r²SCAN+rVV10 run on bare Cu(111), reaction SiMe2Cl2 → C2H5Cl2Si* + H* (by C-H scission; SiMe2Cl2 = dichlorodimethylsilane), 0.88 nm² cell finished: C–H separation at the saddle point for the bond that breaks = 1.64 angstrom, lower limit of the transition-state imaginary frequency = 1057 cm⁻¹